Calculated properties

bare Cu(111), ordered monolayer of the phosphonic acid C6H6F9O3P (R-PO(OH)2 → RPO3H* + ½ H2, R = 1H,1H,2H,2H-perfluorohexyl) / optB88-vdW on rev-vdW-DF2 geometries (remark: this kind of calculation missed its lab check) / packing density with the lowest energy per molecule among 2.6, 3.04 and 3.64: 3.64 molecules/nm²
bare (001)-oriented monoclinic HfO₂ surface, ordered monolayer of the carboxylic acid C13H26O2 (R-COOH → RCOO* + H*, R = dodecyl, H* on a surface anion) / BEEF-vdW on rev-vdW-DF2 geometries (remark: this kind of calculation missed its lab check; at one density or more, includes a rearrangement of the surface) / optimal packing density in terms of energy per molecule, comparing 2.53 and 3.79: 2.53 molecules/nm²
bare Cu2O(111), ordered monolayer of the carboxylic acid C13H23F3O2 (R-COOH → RCOO* + H*, R = 12,12,12-trifluorododecyl, H* on a surface anion) / r2SCAN+rVV10 on rev-vdW-DF2 geometries (remark: this kind of calculation missed its lab check; a non-stoichiometric surface may be more stable; at one density or more, protons moved, so the layer isn't quite the equation's product; at one density or more, includes a rearrangement of the surface) / optimal packing density in terms of energy per molecule, comparing 2.15 and 3.23: 3.23 molecules/nm²
bare (0001) surface of α-Al₂O₃, ordered monolayer of the carboxylic acid C7H6O2 (R-COOH → RCOO* + H*, R = phenyl, H* on a surface anion) / r2SCAN+rVV10 on rev-vdW-DF2 geometries (remark: this kind of calculation missed its lab check) / packing density with the lowest energy per molecule among 2.56, 3.41 and 5.11: 3.41 molecules/nm²
clean Mo(110) single-crystal surface, ordered monolayer of the sulfonic acid C12H26O3S (R-SO3H → RSO3* + ½ H2, R = dodecyl) / BEEF-vdW on rev-vdW-DF2 geometries (remark: this kind of calculation missed its lab check) / packing density with the lowest energy per molecule among 3.58, 4.09 and 4.77: 4.09 molecules/nm²
clean W(110) single-crystal surface, ordered monolayer of the thiol C11H22S (R-SH → RS* + ½ H2, R = undec-10-enyl) / r2SCAN+rVV10 on rev-vdW-DF2 geometries (remark: this kind of calculation missed its lab check) / packing density with the lowest energy per molecule among 3.54, 4.04 and 4.72: 3.54 molecules/nm²